Computed values

pristine rutile TiO₂(110) after substitution of 2 Br for each of 5.2 O/nm², reaction O(surface) + 2 HBr(g) → 2 Br(surface) + H2O(g), surface unit cell of 1.15 nm² by r2SCAN+rVV10 (remark: not checked against measurements; a rebuilt layer, which a real surface needn't reach; sensitive to the slab's thickness) => mean reaction energy (from zero up to this coverage) -0.47 eV, mean reaction energy (from 3.5 per nm² up to this coverage) 0.34 eV
Ge cluster model Ge(GeH₃)₂(OH)-GeH₃ undergoing Ge-Ge oxidation by HO₂⁻ in water, one-step oxidation, [etchant] = 1 M, 3 extra explicit H2O by LC-ωPBE-D3(BJ)/SMD//B3LYP-D4 (remark: this method missed its lab check; ωB97M-V's barriers for Ge and SiGe are far above those from measured etch rates) => Gibbs energy barrier at 25 °C (largest rise from the reactants or any minimum reached first) 106.0 kJ/mol, log10 of the Eyring rate per bond in s⁻¹ (25 °C, 1 mol/L of etchant) -5.8
diamond cubic Si in Fd-3m, Zn on Si's site next to interstitial H, charge -1, Cs symmetry by PBEsol at r2SCAN's lattice => bond length H-Si (at the defect, 64-site cell, one k-point) 1.565 Å
single Hf_Al defect in the first atomic layer of CoAl(110) (Al/Co termination) by r2SCAN+rVV10 on rescaled rev-vdW-DF2 geometries (remark: the same calculation in rev-vdW-DF2 missed its lab check on pure metals; the slab may have a lower magnetic state) => substitution energy (Hf taken from solid Hf, Al returned to solid Al) -0.03 eV, segregation energy (from the like site 4.1 Å deep, negative if this site is favored) -0.80 eV
HfO₂ (Pca2₁) doped with Ti at 18.8% of the cation sublattice, stress-free, Hf₂₆Ti₆O₆₄ SQS supercell, one configuration by PBEsol (remark: not checked against measurements; uncertain, as one strain is very soft) => Hill bulk modulus 171 GPa, Hill shear modulus 100 GPa
TS3 (Si(OH)F₂-OSiH₃ + HF, Si–O cleavage path, SiO₂ cluster model, aq.), 3 further explicit waters, etchant at 1 mol/L, associative path; at this point: Si-O breaks by ωB97M-V/SMD//B3LYP-D4 => Si-O Wiberg bond order (bond to the leaving group) 0.14, intrinsic atomic orbital charge on the central Si 2.08 e, intrinsic atomic orbital charge on the leaving O -0.89 e
hexagonal C1 Si1 in P6₃mc, 4H polytype, [2-1-13] uniaxial tension, all other stress components zero by PBEsol => true tensile stress (at 1% tensile strain) 4.77 GPa, true tensile stress (at 2.5% tensile strain) 11.6 GPa, true tensile stress (at 5% tensile strain) 22.0 GPa, true tensile stress (at 7.5% tensile strain) 31.1 GPa, true tensile stress (at 10% tensile strain) 38.6 GPa, true tensile stress (at 12.5% tensile strain) 44.5 GPa
orthorhombic Hf1 O2 in Pca2₁, Ag interstitial, in the most stable geometry along its diffusion pathway by HSE06 (remark: a rival form or path lies close; not checked against measurements) => relaxation volume (charge 0) 18.2 Å³